Q: What does DFT-PBEsol give for NiRu2 [P-3m1] (on the lattice of NiCu2)?
A: The intrinsic resistivity at 300 K is 9.4 μΩ cm.